{"formula": "CrInS3", "case": "neutral S vacancy defect (next to 1 Cr and 2 In) in a sheet, 20-atom cell", "xc": "HISS", "remark": "doubtful", "ionization energy [eV]": 6.87}
{"formula": "AlInSe2(001)", "sg": "C2/c, No. 15", "case": "7.4 Å film", "xc": "DFT (LDA)", "ionization energy [eV]": 5.13}
{"formula": "SSeTeZn3(100)", "sg": "Imm2, No. 44", "case": "6.0 Å film", "xc": "HSEsol", "ionization energy [eV]": 5.82}
{"formula": "CaI3Tl", "case": "substitutional Cd on the Tl site in a sheet, 1 in 6", "xc": "DFT-r2SCAN", "remark": "doubtful", "ionization energy [eV]": 4.82}